Computed values

formula; theory; remark; log10 of the backward rate constant in site⁻¹ s⁻¹ at 300 °C and unit coverages
the reaction NH3* + F* → NH2* + HF* on Mo(111); harmonic transition-state theory on r2SCAN+rVV10//rev-vdW-DF2; the same calculation in rev-vdW-DF2 missed its lab check on barriers; 11.3